DFT results

Calculations on AuRbTe (Pmma, No. 51) with DFT (r2SCAN) yield a heat of formation of -0.78 eV/atom.
With rev-vdW-DF2, we obtain for BeCN2 (I-4m2, No. 119) a heat of formation of -0.54 eV/atom.
With DFT (r2SCAN), we obtain for H2Pd3Sr (R-3m, No. 166) a heat of formation of -0.43 eV/atom.
Calculations on BaP3Pd3Th2 (P-6m2, No. 187) with DFT (r2SCAN) yield a heat of formation of -1.28 eV/atom.
With hybrid DFT (HSE06), we obtain for Be4S4SeZn (Imm2, No. 44) a heat of formation of -1.07 eV/atom.
With DFT (r2SCAN), we obtain for Hf2N3Na (Immm, No. 71) a heat of formation of -1.62 eV/atom.
With DFT (r2SCAN), we obtain for FO2PbSc (P4mm, No. 99) a heat of formation of -2.92 eV/atom.
Calculations on K2O7Si2Sn (R-3, No. 148) with r2SCAN+rVV10 yield a heat of formation of -2.58 eV/atom.
With r2SCAN+rVV10, we obtain for ClNNa2O3 (P2/c, No. 13) a heat of formation of -1.33 eV/atom.
With r2SCAN+rVV10, we obtain for Br4CeCl2Li2 (C2/m, No. 12) a heat of formation of -1.90 eV/atom.
With r2SCAN+D3, we obtain for Bi2IBr (C2/m) a heat of formation of -0.43 eV/atom.
Calculations on MnRhAs (P4/nmm) with DFT (r2SCAN) yield a heat of formation of -0.47 eV/atom.
With DFT (r2SCAN), we obtain for O3Rb2Sn2 (R-3m, No. 166) a heat of formation of -1.57 eV/atom.
Calculations on BiIn3Na (P4mm, No. 99) with r2SCAN+rVV10 yield a heat of formation of -0.14 eV/atom.
Calculations on RaNbO3F (Cmc21) with DFT (r2SCAN) yield a heat of formation of -3.27 eV/atom.
Calculations on Ca3Cu8Sn4 (P63mc) with DFT (r2SCAN) yield a heat of formation of -0.31 eV/atom.